Simulation summary

## Fe₄SiO₅(PO₄)F (space group #10)
r²SCAN+U results
maximum local magnetic moment: 3.94 μB
spontaneous magnetization: 0.00 T
energy change from FM to the most stable non-FM ordering: -66 meV per magnetic atom

## cubic perovskite SrMnO₃
DFT (r2SCAN) results
maximum local magnetic moment: 2.39 μB
spontaneous magnetization: 0.00 T
energy change from FM to the most stable non-FM ordering: -102 meV per magnetic atom
measured: ordered moment = 2.6 μB (cubic perovskite, for Mn)

## vanadium nickel beryllium silicide V₃Ni₃BeSi₂ (space group #189)
DFT (r2SCAN) results
maximum local magnetic moment: 1.03 μB
spontaneous magnetization: 0.12 T
magnitude of the spin polarization at the Fermi level: 36 %
energy change from FM to the most stable non-FM ordering: -24 meV per magnetic atom

## strontium iron oxide Sr₅Fe₃O₁₀ (space group #123)
DFT (r2SCAN) results
maximum local magnetic moment: 3.56 μB
spontaneous magnetization: 0.00 T
magnitude of the spin polarization at the Fermi level: 0.0 %
energy change from FM to the most stable non-FM ordering: -97 meV per magnetic atom